{"compound": "Nb4B2SnAs", "space_group": "P-6m2", "method": "SevenNet-l3i5 (machine-learned potential)", "enthalpy of formation [eV per atom]": -0.53}
{"compound": "Be3Mn3Se4Te2", "space_group": "P3m1", "method": "r2SCAN+rVV10", "remark": "not the ground state", "enthalpy of formation [eV per atom]": -0.63}